{"formula": "(101)-oriented Si4 Ta1 W1 surface", "sg": "P4/mmm, tetragonal", "case": "thickness t = 12.0 Å", "xc": "WC", "calculated band gap [eV]": 0.00}